First-principles data

formula & space group & case & method & result & measured \\
\hline
Cu$_{2}$MnHfS$_{4}$ & Pna2$_{1}$, orthorhombic & - & r2SCAN+rVV10 & crystal density 5.71 g/cm^3; E$_{compound}$ − E$_{competing}$ phases 9 meV atom⁻¹; cohesive energy per atom 4.87 eV atom⁻¹ & - \\
Ag4Se & Cmcm & - & r2SCAN+rVV10 & crystal density 9.45 g/cm^3; cohesive energy per atom 3.09 eV atom⁻¹; total DOS at the Fermi energy 0.19 per eV per atom & - \\
BaCu$_{4}$N$_{2}$ & P$\bar{1}$, triclinic & - & DFT-r2SCAN & crystal density 6.78 g/cm^3; E$_{compound}$ − E$_{competing}$ phases 42 meV atom⁻¹; cohesive energy per atom 4.13 eV atom⁻¹; total DOS at the Fermi energy 0.27 per eV per atom & - \\
Mo$_{5}$N$_{4}$ & Cm, monoclinic & - & DFT-r2SCAN & crystal density 9.27 g/cm^3; E$_{compound}$ − E$_{competing}$ phases 22 meV atom⁻¹; cohesive energy per atom 5.72 eV atom⁻¹; total DOS at the Fermi energy 0.41 per eV per atom & - \\
FeGaB & Cmcm, orthorhombic & - & DFT-r2SCAN & crystal density 7.35 g/cm^3; E$_{compound}$ − E$_{competing}$ phases 178 meV atom⁻¹; cohesive energy per atom 4.56 eV atom⁻¹; total DOS at the Fermi energy 0.25 per eV per atom & - \\
Mg2CrBi & Cmmm & - & r2SCAN+rVV10 & crystal density 5.88 g/cm^3; E$_{compound}$ − E$_{competing}$ phases 69 meV atom⁻¹; cohesive energy per atom 2.61 eV atom⁻¹; total DOS at the Fermi energy 0.19 per eV per atom & - \\
La2ZnZrO6 & P21/c & - & r2SCAN+rVV10 & crystal density 6.62 g/cm^3; cohesive energy per atom 6.69 eV atom⁻¹ & - \\
YBiCo2Se5 & P21/m & - & r2SCAN+U+rVV10 & crystal density 5.63 g/cm^3 & - \\
B1 ScN & - & - & DFT-r2SCAN & crystal density 4.30 g/cm^3; cohesive energy per atom 6.59 eV atom⁻¹ & density 4.298 g/cm³ (X-ray), cohesive energy 6.7 eV per atom (rock-salt) \\
MgCoC & P42/mmc & - & DFT-r2SCAN & crystal density 4.32 g/cm^3; E$_{compound}$ − E$_{competing}$ phases 297 meV atom⁻¹; cohesive energy per atom 4.39 eV atom⁻¹; total DOS at the Fermi energy 0.07 per eV per atom & - \\
Zn$_{3}$Mo$_{2}$N$_{4}$ & P3m1, trigonal & - & DFT-r2SCAN & crystal density 7.21 g/cm^3; E$_{compound}$ − E$_{competing}$ phases 276 meV atom⁻¹; cohesive energy per atom 3.98 eV atom⁻¹; total DOS at the Fermi energy 0.20 per eV per atom & - \\
TiAu$_{6}$ & P4/n, tetragonal & - & DFT-r2SCAN & crystal density 17.01 g/cm^3; E$_{compound}$ − E$_{competing}$ phases 8 meV atom⁻¹; cohesive energy per atom 3.81 eV atom⁻¹; total DOS at the Fermi energy 0.34 per eV per atom & - \\
Sr$_{2}$Zn$_{2}$TiN$_{4}$ & C2/m, monoclinic & - & DFT-r2SCAN & crystal density 5.09 g/cm^3; E$_{compound}$ − E$_{competing}$ phases 168 meV atom⁻¹; cohesive energy per atom 4.16 eV atom⁻¹ & - \\
Zr2N & P63/mmc & no spin & DFT-r2SCAN & crystal density 6.78 g/cm^3; cohesive energy per atom 6.69 eV atom⁻¹; total DOS at the Fermi energy 0.305 per eV per atom & - \\
FeTiSnO6 & P2 & - & r2SCAN+U+rVV10 & crystal density 5.07 g/cm^3; E$_{compound}$ − E$_{competing}$ phases 74 meV atom⁻¹ & - \\
La$_{2}$ZnNiS$_{6}$ & P2$_{1}$/c, monoclinic & - & r2SCAN+rVV10 & crystal density 4.87 g/cm^3; cohesive energy per atom 4.87 eV atom⁻¹ & - \\